{"compound": "AlSb", "system": "oxygen on the antimony site (OSb)", "method": "DFT-HSE06", "distance from the O atom to its nearest neighbour, Al (charge +1) [Å]": 1.75, "displacement of the O atom from the lattice site (charge +1) [Å]": 0.94, "distance from the O atom to its nearest neighbour, Al (charge -1) [Å]": 1.88, "displacement of the O atom from the lattice site (charge -1) [Å]": 0.87}